Within DFT (r2SCAN), melt-quenched amorphous Zn26.2Ga14.9In4.1O54.8 (remark: a learned potential made the glass) is found to have a static k value of 12.646.
melt-quenched amorphous GeAsSe (atomic ratio Ge:As:Se = 14:20:66) was studied in r2SCAN+rVV10 (remark: a learned potential made the glass; this method failed its lab check; its conductivities tend to be low), where its Allen–Feldman κ at 100 K equals 0.125 W/(m·K), its Allen–Feldman κ at 150 K equals 0.133 W/(m·K), its Allen–Feldman κ at 200 K equals 0.137 W/(m·K), its Allen–Feldman κ at 250 K equals 0.139 W/(m·K), its Allen–Feldman κ at 400 K equals 0.141 W/(m·K) and its Allen–Feldman κ at 500 K equals 0.141 W/(m·K).
amorphous Fe65B28C7 was studied in DFT (r2SCAN) (remark: a learned potential made the glass), where its specific heat capacity in the harmonic approximation at 500 K equals 0.569 kJ/(kg K) and its specific heat capacity in the harmonic approximation at 600 K equals 0.584 kJ/(kg K).
amorphous Si83Ca17 oxynitride with 47% N was studied in r2SCAN+rVV10 (remark: a learned potential made the glass), where its density ρ equals 2.741 g/cm3, its elastic modulus (E) equals 126.875 GPa, its average cation coordination equals 4.315, its average bond length d_avg equals 1.868 Å and its formation energy equals -2.091 eV atom⁻¹.
melt-quenched amorphous GeAsTeS (atomic ratio Ge:As:Te:S = 40:13:16:31) was studied in r2SCAN+rVV10 (remark: a learned potential made the glass; this method failed its lab check; its conductivities tend to be low), where its Allen–Feldman κ at 100 K equals 0.162 W/(m·K), its Allen–Feldman κ at 150 K equals 0.175 W/(m·K), its Allen–Feldman κ at 200 K equals 0.180 W/(m·K), its Allen–Feldman κ at 250 K equals 0.183 W/(m·K), its Allen–Feldman κ at 400 K equals 0.187 W/(m·K) and its Allen–Feldman κ at 500 K equals 0.187 W/(m·K).
Within hybrid DFT (HSE06), a S-on-Hf substitution in melt-quenched amorphous HfSiO4 (mean over sites) (remark: this method missed its lab check; a learned potential made the glass) is found to have a vertical CTL (+1 → 0) vs. VBM of 3.57 eV, a vertical (Franck–Condon) +1 → 0 transition level below the CBM of 2.36 eV, a vertical CTL (-1 → 0) vs. VBM of 0.93 eV and a vertical (Franck–Condon) -1 → 0 transition level below the CBM of 5.01 eV.
melt-quenched amorphous Ti–La–Hf–O (13.1 at.% Ti, 12.8 at.% La, 9.6 at.% Hf and 64.5 at.% O) was studied in r2SCAN+rVV10 (remark: a learned potential made the glass), where its specific heat capacity in the harmonic approximation at 500 K equals 0.436 kJ/(kg K) and its specific heat capacity in the harmonic approximation at 600 K equals 0.450 kJ/(kg K).
Within r2SCAN with HSE06's shift, melt-quenched amorphous Al–B–Ge–Ti–O (21.9 at.% Al, 8.4 at.% B, 6.1 at.% Ge, 1.9 at.% Ti and 61.6 at.% O) (remark: a learned potential made the glass) is found to have a calculated Tauc gap of 4.763 eV and an index of refraction (n) for 633 nm light of 1.687.
melt-quenched amorphous Ge–Ti–Si–Te–O (10.3 at.% Ge, 10.3 at.% Ti, 6.3 at.% Si, 6.3 at.% Te and 66.7 at.% O) was studied in r2SCAN+rVV10 (remark: a learned potential made the glass), where its density ρ equals 3.787 g/cm3, its elastic modulus (E) equals 58.091 GPa, its average cation coordination equals 4.411, its average bond length d_avg equals 1.810 Å and its formation energy equals -2.295 eV atom⁻¹.
melt-quenched amorphous Zn30.9In15.2O53.8 was studied in r2SCAN+rVV10 (remark: a learned potential made the glass), where its specific heat capacity in the harmonic approximation at 500 K equals 0.494 kJ/(kg K) and its specific heat capacity in the harmonic approximation at 600 K equals 0.507 kJ/(kg K).
melt-quenched amorphous GeSe (atomic ratio Ge:Se = 12:88) was studied in r2SCAN+rVV10 (remark: a learned potential made the glass), where its specific heat capacity in the harmonic approximation at 500 K equals 0.313 kJ/(kg K) and its specific heat capacity in the harmonic approximation at 600 K equals 0.315 kJ/(kg K).
Within DFT (r2SCAN), amorphous Al59Si41 oxynitride with 39% N (remark: a learned potential made the glass) is found to have a formation energy of -2.226 eV atom⁻¹.